{"compound": "(101) surface of α-cristobalite SiO₂ with a single-silanol density of 4.9 nm⁻²", "system": "etch step (*O)3Zr(OH) + HF(g) + H2O(g) → (*O)3ZrF + H2O(g) + H2O(g) (HF replacing OH, with H2O as the proton's relay; Zr in place of the reacting Si atom), 1.63 nm² cell", "method": "HSE06-D3(BJ)//r2SCAN+rVV10", "calculated band gap of the thin slab before the reaction step, including surface states [eV]": 7.52, "highest occupied orbital energy of the initial slab on the absolute vacuum scale [eV]": -9.06, "lowest unoccupied orbital energy of the initial slab on the absolute vacuum scale [eV]": -1.54, "calculated thin-slab E_gap incl. surface states after reaction and desorption of any volatile product [eV]": 7.64, "highest occupied energy level of the slab relative to vacuum after the reaction step and removal of any gaseous product [eV]": -9.10, "vacuum-referenced energy of the slab's lowest unoccupied state after reaction and desorption of any volatile product [eV]": -1.46}
{"compound": "OH-functionalized Si(100)-(2×1) with one OH/H pair on each dimer, identically oriented throughout the row", "system": "reaction O-H* + InMe3 → O-InMe2* + CH4 (first ligand exchange), 1.18 nm² cell", "method": "r2SCAN+rVV10", "remark": "its k-points omit Γ, so the gap may be too wide", "calculated thin-slab band gap including surface states before the reaction [eV]": 1.55, "calculated band gap of the thin slab at the transition state (surface states included) [eV]": 1.54, "calculated energy gap of the reacted thin slab including surface states once any gaseous product has left [eV]": 1.50}